Within rev-vdW-DF2, the surface dissociation step Ti(NH$_2$)Br$_2$* + * → Ti(NH$_2$)Br* + Br* on N/Ti-terminated TiN(100) is found to have a d(Ti–Br) at the transition state for the bond being cleaved of 3.65 Å, a magnitude of the TS imaginary frequency with the slab atoms held fixed of 35 cm⁻¹, a transition-state net Bader charge of the adsorbate of -0.57 e and a ΔZPE‡ (forward) of -0.01 eV.
the reaction TiBr* → Ti* + Br* on Si-terminated C54-TiSi2(111) precovered with 8.8 Si per nm² (supercell area of 1.36 nm²) was studied in rev-vdW-DF2, where its d(Ti–Br) at the transition state for the bond being cleaved equals 3.88 Å, its magnitude of the TS imaginary frequency with the slab atoms held fixed equals 8 cm⁻¹, its transition-state net Bader charge of the adsorbate equals 0.47 e and its ΔZPE‡ (forward) equals 0.00 eV.
Within rev-vdW-DF2, the elementary step TiBr* → Ti* + Br* on the Al-terminated (110) surface of γ-phase TiAl is found to have a d(Ti–Br) at the transition state for the bond being cleaved of 4.16 Å, a magnitude of the TS imaginary frequency with the slab atoms held fixed of 19 cm⁻¹, a transition-state net Bader charge of the adsorbate of -0.25 e and a ΔZPE‡ (forward) of -0.01 eV.
Within rev-vdW-DF2, the reaction TiBr4* + AlCl2* → AlBrCl2* + TiBr3* on Al-terminated Al3Ti(110) is found to have a d(Ti–Br) at the transition state for the bond being cleaved of 3.25 Å, a d$_{TS}$(Br-Al), forming bond of 2.53 Å, a magnitude of the TS imaginary frequency with the slab atoms held fixed of 35 cm⁻¹, a transition-state net Bader charge of the adsorbate of -2.13 e and a ΔZPE‡ (forward) of -0.01 eV.